Calculated properties

DFT-r2SCAN predicts that the (10-12) surface of Ta5N6 (P63/mcm) (ending in N over Ta, N and Ta) has a surface formation energy of 2.1 J m-2.